We ran r²SCAN on Y2Ni5Zn5 in Pmmm and found that its E_form is -0.36 eV/atom. We ran r2SCAN shifted to the HSE06 gap on Ag2ZnScF7 in Imm2 and found that its refractive index along the a axis at 589 nm is 1.59, its n (E ∥ b, λ = 589 nm) is 1.59 and its RI at 589 nm (along c) is 1.58. When L21 Zr2TiAl is calculated with r²SCAN, the elastic stiffness constant C11 is 129 GPa, the elastic stiffness constant C12 is 90.6 GPa and the elastic stiffness constant C44 is 67.6 GPa. When AgIn in P-6m2 is calculated with r²SCAN, the CIE 1976 lightness is 91, the CIELAB a* is 1, the b* coordinate in CIELAB colour space is -2 and the CIELAB chroma is 2. When La4GeTe2Se in P2/m is calculated with r2SCAN+rVV10, the elastic stiffness constant C46 is 22.9 GPa. When Ag2AuAl in P4/nmm is calculated with r²SCAN, the calculated VBM–CBM gap is 0.00 eV. We ran r²SCAN on LaRu2Ge2B in P4/mmm and found that its DOS at E_F is 0.43 per eV per atom. When Sr3CaSb2S in Immm is calculated with r2SCAN+rVV10, the principal component of the electric field gradient at the calcium site is -5.67 ×10²¹ V/m², the EFG asymmetry parameter η at the Ca site is 0.14, the magnitude of the Ca quadrupole coupling constant is 5.59 MHz, the highest-frequency Ca NQR line is 1.20 MHz, the principal component of the electric field gradient at the antimony site is -10.1 ×10²¹ V/m² and the EFG asymmetry parameter η at the Sb site is 0.90.